DFT results

At the r2SCAN level, BaPd2AsP [I4/mmm] shows an electrons per atom (filled shells, Ba 5p) of 6.0, a band centre from the Fermi level (filled shells, Ba 5p) of -13.17 eV, an electrons per atom (filled shells, Pd 4d) of 9.3, a band centre from the Fermi level (filled shells, Pd 4d) of -3.19 eV, an electrons per atom (filled shells, As 4s) of 1.7 and a band centre from the Fermi level (filled shells, As 4s) of -11.04 eV.